Computed values

1. 4H-SiC, substitutional Fe impurity at the Si site, 4H polytype, charge -1, spin 5/2, on the hexagonal site of Si, about C3v symmetry, nucleus: Fe with 4 C at 2.00 to 2.01 Å, part of the defect and with the most spin: DD-PBE0 on HSE06 geometries (remark: transition-metal guests' couplings missed their lab check; the orbital term is left out, and may be large) isotropic ⁵⁷Fe hyperfine coupling a -9.54 MHz, axial ⁵⁷Fe hyperfine coupling b (A∥ = a + 2b) 0.01 MHz
2. wurtzite GaN (#186), complex formed by a Ga vacancy and a substitutional Fe impurity at the Ga site, charge -2, spin 3, about C1 symmetry, nucleus: Fe with 4 N at 1.84 to 2.00 Å, part of the defect and with the most spin: r²SCAN on HSE06 geometries (remark: transition-metal guests' couplings missed their lab check; the orbital term is left out, and may be large) isotropic ⁵⁷Fe hyperfine coupling a -7.78 MHz, axial ⁵⁷Fe hyperfine coupling b (A∥ = a + 2b) -0.35 MHz
3. diamond cubic Si, complex formed by H in an interstitial position and Fe in an interstitial position, charge 0, spin 3/2, about Cs symmetry, nucleus: Fe with 9 Si at 2.39 to 2.88 Å, part of the defect and with the most spin: r²SCAN on HSE06 geometries (remark: transition-metal guests' couplings missed their lab check; the orbital term is left out, and may be large) isotropic ⁵⁷Fe hyperfine coupling a -9.08 MHz, axial ⁵⁷Fe hyperfine coupling b (A∥ = a + 2b) -1.92 MHz
4. β-Si₃N₄ (#176), substitutional Fe impurity at the Si site, charge -1, spin 5/2, about Cs symmetry, nucleus: Fe with 4 N at 1.89 to 1.90 Å, part of the defect and with the most spin: HSE06 (remark: transition-metal guests' couplings missed their lab check; the orbital term is left out, and may be large) isotropic ⁵⁷Fe hyperfine coupling a -15.1 MHz, axial ⁵⁷Fe hyperfine coupling b (A∥ = a + 2b) 0.23 MHz
5. α-quartz SiO2 (P3221), Fe on Si's site, charge -1, spin 5/2, about C2 symmetry, nucleus: Fe with 4 O at 1.83 to 1.84 Å, part of the defect and with the most spin: PBEsol on HSE06 geometries (remark: transition-metal guests' couplings missed their lab check; the orbital term is left out, and may be large) isotropic ⁵⁷Fe hyperfine coupling a -15.6 MHz, axial ⁵⁷Fe hyperfine coupling b (A∥ = a + 2b) -0.10 MHz
6. α-Al₂O₃ (#167), substitutional Fe impurity at the Al site, charge +2, spin 3/2, about C3 symmetry, nucleus: Fe with 6 O at 1.80 to 1.91 Å, part of the defect and with the most spin: r²SCAN on HSE06 geometries (remark: transition-metal guests' couplings missed their lab check; the orbital term is left out, and may be large) isotropic ⁵⁷Fe hyperfine coupling a -11.8 MHz, axial ⁵⁷Fe hyperfine coupling b (A∥ = a + 2b) 0.05 MHz